Computed values

Within PBEsol ΔSCF on r2SCAN+rVV10 geometries, a surface Hf atom (bonded to 4 O and 2 F, and to Cl of the adsorbate; 1.1 Å below the adsorbate-free surface's top heavy atom) beside intact adsorbed Cl2 on fluorinated m-HfO$_{2}$(001) with 7.6 bridging F/nm² (adsorbed at a surface density of 0.95 × 10¹⁴ per cm²) (remark: its lab check passed, but had no case like this; one of several forms of this termination; the surface is metastable, as it has a lower form; its calibration, in a metal, may not carry over; less sure for a transition metal in a compound) is found to have a binding energy E$_{b}$ of the hafnium 4f7/2 level with respect to the vacuum level of the surface without adsorbates (calibrated to one measured line) of 22.28 eV. Within PBEsol ΔSCF on r2SCAN+rVV10 geometries, a Hf atom (in C7H12HfNO; bonded to O, N and 5 C, and to 3 O of the surface) of the adsorbed product of the step O-Hf(C5H5)(NMe2)2* + H2O → O-Hf(C5H5)(NMe2)(OH)* + HNMe2 (earlier: HfCp(NMe2)3 binds at O-H and loses NMe2 as HNMe2) on hydroxylated monoclinic ZrO2(001), with 7.5 bridging OH per nm² (coverage 0.93 per nm²) (remark: its lab check passed, but had no case like this; its calibration, in a metal, may not carry over; the product may have lower forms; less sure for a transition metal in a compound) is found to have a binding energy E$_{b}$ of the hafnium 4f7/2 level with respect to the vacuum level of the surface without adsorbates (calibrated to one measured line) of 21.13 eV. Within r2SCAN ΔSCF on r2SCAN+rVV10 geometries, a Hf atom (in C12H28HfO4; bonded to 4 O, and to O of the surface) of reacted Hf(OiPr)4 (split into C9H21HfO3 (on O) and C3H7O (on Si)) on non-crystalline SiO$_{2}$ carrying 4.1 Si-CH$_{3}$ terminations per nm² of surface (adsorbed at a surface density of 0.34 × 10¹⁴ per cm²) (remark: its lab check passed, but had no case like this; one small patch, and a learned potential made the glass; its calibration, in a metal, may not carry over; other products may be lower; less sure for a transition metal in a compound) is found to have a binding energy E$_{b}$ of the hafnium 4f7/2 level with respect to the vacuum level of the surface without adsorbates (calibrated to one measured line) of 21.23 eV.